Simulation summary

formula	case	theory	remark	result
amorphous HfO2 with 6.7 F per nm²	reaction F* + HfCl4 → Cl* + HfFCl3, 1.19 nm² cell	ωB97M-V//r2SCAN+rVV10	r2SCAN+rVV10 missed its lab check on barriers; includes a rearrangement of the surface; one patch of a glass that a learned potential made; the saddle may be that of another motion; the slab has a lower form	E_TS − E_IS, with the adsorbed state as initial state (IS) 0.92 eV
a-SiO2 with 4.1 F/nm²	reaction RuCp2 → Ru(C5H5)* + C5H5* (opening one of the surface's Si-O bonds; RuCp2 = bis(cyclopentadienyl)ruthenium), 1.45 nm² supercell	rev-vdW-DF2//r2SCAN+rVV10	not checked against measurements; one patch of a glass that a learned potential made; the slab has a lower form	reaction energy to the adsorbed products, relative to the separated reactants 2.73 eV
pristine TiN(100)	reaction ZnEt2 → ZnEt* + Et* (ZnEt2 = diethylzinc) at a full inhibitor layer of aniline (bound by aniline → C6H6N* + ½ H2; 4.5 per nm²), less one molecule per cell,, surface cell area 1.78 nm², p = 10 Pa	transition-state theory on rev-vdW-DF2//r2SCAN+rVV10	not checked against measurements; with estimated vibrations	lg(k_rev/s⁻¹), T = 250 °C 9.2